DFT results

We ran BEEF-vdW on a neutral oxygen interstitial in BaNi4Au8 (#139) (26-atom supercell, elemental reference states) (remark: doubtful: it includes the strain energy of another functional's geometry) and found that its defect formation enthalpy ΔH_f is 0.40 eV.
When a neutral missing strontium atom (next to 2 Ga and 5 Zn) in Sr4Zn3Ga (#25) (32-atom supercell, elemental reference states) is calculated with rev-vdW-DF2 (remark: doubtful: it includes the strain energy of another functional's geometry), the defect formation enthalpy ΔH_f is 1.79 eV.
When a neutral copper-on-gold antisite defect (11-fold site) in Au4AgCu2 (#55) (28-atom supercell, elemental reference states) is calculated with mBEEF (remark: doubtful: it includes the strain energy of another functional's geometry), the defect formation enthalpy ΔH_f is 0.37 eV.
When a neutral missing tellurium atom in ZrPtSe2Te2 (#164) (24-atom supercell, elemental reference states) is calculated with r2SCAN+D3(BJ), the defect formation enthalpy ΔH_f is 1.70 eV.
We ran DFT (PBEsol) on a neutral missing niobium atom (next to 3 Al, 3 Co, 9 Fe and 1 Nb) in Nb3Fe7CoAl (#156) (36-atom supercell, elemental reference states) (remark: not the ground state) and found that its defect formation enthalpy ΔH_f is 3.51 eV.
When a neutral As vacancy (site 2 of 2) in Y8SiAs4S3 (R-3m) (32-atom cell, from the pure elements) is calculated with optB88-vdW (remark: doubtful: it includes the strain energy of another functional's geometry), the defect formation enthalpy ΔH_f is 3.98 eV.
We ran MACE-MPA-0 (machine-learned potential) on a neutral missing oxygen atom (site 1 of 4) in NaAuS2O8 (#14) (48-atom supercell, elemental reference states) and found that its defect formation enthalpy ΔH_f is 2.21 eV.
When a neutral hydrogen interstitial in GeSi5 (#146) (in the silicon-rich limit, using a cell of 48 atoms) is calculated with HSE06 hybrid DFT (remark: doubtful: it includes the strain energy of another functional's geometry), the defect formation enthalpy ΔH_f is 1.86 eV.
We ran r2SCAN+D3(BJ)-ATM on a neutral missing gallium atom (site 2 of 2) in Ga2AlSb3 (#186) (36-atom supercell, elemental reference states) (remark: doubtful) and found that its defect formation enthalpy ΔH_f is 2.52 eV.
When a neutral gallium-on-selenium antisite defect (site 4 of 7) in In5Ga3TeSe7 (#6) (32-atom supercell, elemental reference states) is calculated with revTPSS (remark: doubtful: it includes the strain energy of another functional's geometry), the defect formation enthalpy ΔH_f is 2.74 eV.
We ran r2SCAN+SOC on a neutral missing palladium atom (site 2 of 4) in YPd9In2 (#123) (24-atom supercell, elemental reference states) (remark: doubtful: it includes the strain energy of another functional's geometry) and found that its defect formation enthalpy ΔH_f is 1.10 eV.
When a neutral vanadium-on-antimony antisite defect in SbVO4 (#109) (24-atom supercell, elemental reference states) is calculated with HSE06 hybrid DFT (remark: doubtful: it includes the strain energy of another functional's geometry), the defect formation enthalpy ΔH_f is -2.44 eV.
When a neutral tin-on-indium antisite defect in Rh6In3B2Sn2 (#189) (26-atom supercell, elemental reference states) is calculated with HSE06 hybrid DFT (remark: doubtful: it includes the strain energy of another functional's geometry), the defect formation enthalpy ΔH_f is -0.34 eV.
We ran r2SCAN meta-GGA on a neutral missing phosphorus atom in CsKCd2P2 (#164) (24-atom supercell, elemental reference states) and found that its defect formation enthalpy ΔH_f is 2.61 eV.
We ran r2SCAN meta-GGA on a neutral missing ruthenium atom in Y2RuNi (#225) (32-atom supercell, elemental reference states) and found that its defect formation enthalpy ΔH_f is 0.85 eV.
When a neutral missing bismuth atom (site 2 of 3) in PbBi3Fe3TiO12 (#1) (40-atom supercell, elemental reference states) is calculated with DFT (PBEsol) (remark: not the ground state; doubtful: two programs disagree under PBEsol), the defect formation enthalpy ΔH_f is 2.72 eV.